First-principles data

revTPSS gives AsBi3Rh4Ti4 (space group P-43m, #215) a mh* (harmonic average over directions) of 0.621 m₀ and a median optical transition energy E_med of 2.543 eV.
TM gives Cu2NaS4V (space group P-42m, #111) (+2.4% uniaxial strain along [110], other dimensions held) (remark: doubtful) a mh* (harmonic average over directions) of 0.863 m₀.
rev-vdW-DF2 predicts that Cl6InTl (space group C2, #5) (remark: doubtful) has a mh* (harmonic average over directions) of 2.544 m₀.
r2SCAN+D3(BJ) gives C4HN5 (space group P21/c, #14) a mh* (harmonic average over directions) of 5.329 m₀.
r2SCAN+D3(BJ)+SOC gives Na5NpO6 (space group C2/m, #12) (+0.75% biaxial strain in the (100) plane) (remark: doubtful) a mh* (harmonic average over directions) of 6.383 m₀.
GLLB-SC gives BH5Hg (space group C2/c, #15) a mh* (harmonic average over directions) of 1.403 m₀.
PBEsol+U gives BaO6Sn2Ti (space group P4mm, #99) (remark: doubtful) a mh* (harmonic average over directions) of 0.812 m₀.
TASK gives carbon ditelluride (space group Pbcn, #60) (at 1.5 GPa) a mh* (harmonic average over directions) of 0.295 m₀.
MVS gives AlInSe6Zn3 (space group R3, #146) (+1.5% biaxial strain in the (0001) plane) a mh* (harmonic average over directions) of 0.640 m₀.
mTASK predicts that β-tridymite SiO2 (space group P63/mmc) (+1.5% shear strain between [11-20] and [0001]) (remark: doubtful) has a mh* (harmonic average over directions) of 1.438 m₀.
DFT (LDA) predicts that a sheet of ScSb3Se4Te2 (+3% uniaxial strain in its plane, at right angles to a shortest lattice vector, other dimensions held) has a mh* (harmonic average over directions) of 0.614 m₀.
DFT-PBEsol gives gadolinium vanadate (space group P4/nbm, #125) (remark: doubtful) a mh* (harmonic average over directions) of 1.970 m₀.
DFT-r2SCAN predicts that rhombohedral bismuth ferrite (-1% biaxial strain in the (11-20) plane) (remark: doubtful) has a mh* (harmonic average over directions) of 1.699 m₀.
DFT-PBEsol gives MgO4Sr (space group C2/m, #12) (at 12 GPa) (remark: doubtful) a mh* (harmonic average over directions) of 1.222 m₀.
Experiment gives unstrained CdS (wurtzite, P63mc) a hole mass of 0.8 m_e. rSCAN predicts that wurtzite cadmium sulphide (space group P63mc, #186) (-0.5% uniaxial strain along [1-100]) has a mh* (harmonic average over directions) of 0.409 m₀.
TPSS predicts that HgIn4P4Se (space group R3m, #160) (on the lattice of HgIn4P4S) has a mh* (harmonic average over directions) of 0.148 m₀.
DFT (LDA) gives Ga4SSe3 (space group P63mc, #186) a mh* (harmonic average over directions) of 0.265 m₀.
DFT-r2SCAN gives BIrO3 (space group R-3c, #167) (remark: doubtful) a mh* (harmonic average over directions) of 3.287 m₀.
vdW-DF gives AgCa2Cl6Li (space group R3, #146) (at 2 GPa) a mh* (harmonic average over directions) of 3.372 m₀.
MVS gives Al2AuCuS4 (space group I-4, #82) (at 2 GPa) a mh* (harmonic average over directions) of 1.198 m₀.
DFT-PBEsol gives Y6UO12 (space group R-3) (remark: doubtful) a mh* (harmonic average over directions) of 2.260 m₀.
r2SCAN-L gives C4H11NO2 (space group P21/c) (at 1.5 GPa) a mh* (harmonic average over directions) of 1.497 m₀.
rMS-RPBEl gives HfZr3Si2C6 (space group P3m1) a mh* (harmonic average over directions) of 0.592 m₀.
mBJ predicts that MgHg2Zn3S6 (space group Cm) has a mh* (harmonic average over directions) of 0.710 m₀.